First-principles data

PBEsol on r2SCAN geometries predicts that the recoil ejection of Br from the surface of amorphous InGaZnO₄ slab, bare before 1.7 HBr per nm² were added (Br atom 0.52 Å below the topmost atom, with 1 Br-Ga bond to the surface, recoil along the outward surface normal, 1.16 nm² cell, 0 K) (remark: not checked against measurements; a learned potential made the glass) has a single-point removal energy of neutral Br with no geometry optimization of 3.97 eV.

rev-vdW-DF2//r2SCAN+rVV10 predicts that ZrCp(NMe2)3 adsorbed on bare β-Si3N4(0001) (coverage 0.67 × 10¹⁴ cm⁻², molecular state) (remark: not checked against measurements; partly dissociated, with a bond stretched by over 18%; the surface is metastable, as it has a lower form) has an E_ads (negative for stable adsorption) of -6.99 eV.